## a-AlBaOxNy (Al:Ba = 61:39, O:N = 83:17)
r2SCAN+rVV10 results
remark: a learned potential made the glass; this method failed its lab check; its conductivities tend to be low
Allen–Feldman thermal conductivity κ_AF at T = 600 K: 0.773 W/m-K

## amorphous Sb27Se38Te35
r2SCAN+rVV10 results
remark: a learned potential made the glass; this method failed its lab check; its conductivities tend to be low
Allen–Feldman thermal conductivity κ_AF at T = 600 K: 0.165 W/m-K

## amorphous Si93H7 at 2.303 g/cm³
r2SCAN+rVV10 results
remark: a learned potential made the glass; this method failed its lab check; its conductivities tend to be low
Allen–Feldman thermal conductivity κ_AF at T = 100 K: 0.437 W/m-K
Allen–Feldman thermal conductivity κ_AF at T = 150 K: 0.571 W/m-K
Allen–Feldman thermal conductivity κ_AF at T = 200 K: 0.647 W/m-K
Allen–Feldman thermal conductivity κ_AF at T = 250 K: 0.693 W/m-K
Allen–Feldman thermal conductivity κ_AF at T = 400 K: 0.753 W/m-K
Allen–Feldman thermal conductivity κ_AF at T = 500 K: 0.768 W/m-K

## a-Si0.64Ba0.36O1.64
r2SCAN+rVV10 results
remark: a learned potential made the glass; this method failed its lab check; its conductivities tend to be low
Allen–Feldman thermal conductivity κ_AF at T = 100 K: 0.313 W/m-K
Allen–Feldman thermal conductivity κ_AF at T = 150 K: 0.398 W/m-K
Allen–Feldman thermal conductivity κ_AF at T = 200 K: 0.457 W/m-K
Allen–Feldman thermal conductivity κ_AF at T = 250 K: 0.501 W/m-K
Allen–Feldman thermal conductivity κ_AF at T = 400 K: 0.580 W/m-K
Allen–Feldman thermal conductivity κ_AF at T = 500 K: 0.609 W/m-K

## a-Ge0.14Te0.38Se0.48
r2SCAN+rVV10 results
remark: a learned potential made the glass; this method failed its lab check; its conductivities tend to be low
Allen–Feldman thermal conductivity κ_AF at T = 100 K: 0.119 W/m-K
Allen–Feldman thermal conductivity κ_AF at T = 150 K: 0.124 W/m-K
Allen–Feldman thermal conductivity κ_AF at T = 200 K: 0.126 W/m-K
Allen–Feldman thermal conductivity κ_AF at T = 250 K: 0.126 W/m-K
Allen–Feldman thermal conductivity κ_AF at T = 400 K: 0.127 W/m-K
Allen–Feldman thermal conductivity κ_AF at T = 500 K: 0.128 W/m-K

## a-Hf0.81Si0.1Zr0.09O2
r2SCAN+rVV10 results
remark: a learned potential made the glass; this method failed its lab check; its conductivities tend to be low
Allen–Feldman thermal conductivity κ_AF at T = 600 K: 0.974 W/m-K

## a-Zr0.5Hf0.27La0.23O1.885
r2SCAN+rVV10 results
remark: a learned potential made the glass; this method failed its lab check; its conductivities tend to be low
Allen–Feldman thermal conductivity κ_AF at T = 600 K: 0.981 W/m-K

## a-Si–C–N (22 at.% Si, 64 at.% C and 14 at.% N, 2.626 g/cm3)
r2SCAN+rVV10 results
remark: a learned potential made the glass; this method failed its lab check; its conductivities tend to be low
Allen–Feldman thermal conductivity κ_AF at T = 100 K: 0.463 W/m-K
Allen–Feldman thermal conductivity κ_AF at T = 150 K: 0.776 W/m-K
Allen–Feldman thermal conductivity κ_AF at T = 200 K: 1.03 W/m-K
Allen–Feldman thermal conductivity κ_AF at T = 250 K: 1.23 W/m-K
Allen–Feldman thermal conductivity κ_AF at T = 400 K: 1.59 W/m-K
Allen–Feldman thermal conductivity κ_AF at T = 500 K: 1.72 W/m-K

## a-Ge0.16Te0.22Se0.62
r2SCAN+rVV10 results
remark: a learned potential made the glass; this method failed its lab check; its conductivities tend to be low
Allen–Feldman thermal conductivity κ_AF at T = 600 K: 0.132 W/m-K

## amorphous Si63Al37 oxide
r2SCAN+rVV10 results
remark: a learned potential made the glass; this method failed its lab check; its conductivities tend to be low
Allen–Feldman thermal conductivity κ_AF at T = 100 K: 0.448 W/m-K
Allen–Feldman thermal conductivity κ_AF at T = 150 K: 0.634 W/m-K
Allen–Feldman thermal conductivity κ_AF at T = 200 K: 0.766 W/m-K
Allen–Feldman thermal conductivity κ_AF at T = 250 K: 0.862 W/m-K
Allen–Feldman thermal conductivity κ_AF at T = 400 K: 1.03 W/m-K
Allen–Feldman thermal conductivity κ_AF at T = 500 K: 1.09 W/m-K

## a-Si-N-H (31 at.% N and 26 at.% H, balance Si, 1.986 g/cm3)
r2SCAN+rVV10 results
remark: a learned potential made the glass; this method failed its lab check; its conductivities tend to be low
Allen–Feldman thermal conductivity κ_AF at T = 600 K: 0.722 W/m-K

## a-SiZrOxNy (Si:Zr = 86:14, O:N = 34:66)
r2SCAN+rVV10 results
remark: a learned potential made the glass; this method failed its lab check; its conductivities tend to be low
Allen–Feldman thermal conductivity κ_AF at T = 100 K: 0.415 W/m-K
Allen–Feldman thermal conductivity κ_AF at T = 150 K: 0.648 W/m-K
Allen–Feldman thermal conductivity κ_AF at T = 200 K: 0.829 W/m-K
Allen–Feldman thermal conductivity κ_AF at T = 250 K: 0.966 W/m-K
Allen–Feldman thermal conductivity κ_AF at T = 400 K: 1.21 W/m-K
Allen–Feldman thermal conductivity κ_AF at T = 500 K: 1.30 W/m-K

## amorphous Al2O3-HfO2-ZrO2 (36.4 mol% ZrO2 and 21.2 mol% Al2O3, balance HfO2)
r2SCAN+rVV10 results
remark: a learned potential made the glass; this method failed its lab check; its conductivities tend to be low
Allen–Feldman thermal conductivity κ_AF at T = 100 K: 0.396 W/m-K
Allen–Feldman thermal conductivity κ_AF at T = 150 K: 0.583 W/m-K
Allen–Feldman thermal conductivity κ_AF at T = 200 K: 0.729 W/m-K
Allen–Feldman thermal conductivity κ_AF at T = 250 K: 0.837 W/m-K
Allen–Feldman thermal conductivity κ_AF at T = 400 K: 1.02 W/m-K
Allen–Feldman thermal conductivity κ_AF at T = 500 K: 1.07 W/m-K

## a-Al0.34Ti0.13Te0.53O1.83
r2SCAN+rVV10 results
remark: a learned potential made the glass; this method failed its lab check; its conductivities tend to be low
Allen–Feldman thermal conductivity κ_AF at T = 600 K: 0.765 W/m-K

## a-Ti0.68La0.32O1.84
r2SCAN+rVV10 results
remark: a learned potential made the glass; this method failed its lab check; its conductivities tend to be low
Allen–Feldman thermal conductivity κ_AF at T = 100 K: 0.438 W/m-K
Allen–Feldman thermal conductivity κ_AF at T = 150 K: 0.627 W/m-K
Allen–Feldman thermal conductivity κ_AF at T = 200 K: 0.766 W/m-K
Allen–Feldman thermal conductivity κ_AF at T = 250 K: 0.865 W/m-K
Allen–Feldman thermal conductivity κ_AF at T = 400 K: 1.03 W/m-K
Allen–Feldman thermal conductivity κ_AF at T = 500 K: 1.08 W/m-K

## a-HfLaOxNy (Hf:La = 78:22, O:N = 56:44)
r2SCAN+rVV10 results
remark: a learned potential made the glass; this method failed its lab check; its conductivities tend to be low
Allen–Feldman thermal conductivity κ_AF at T = 600 K: 0.873 W/m-K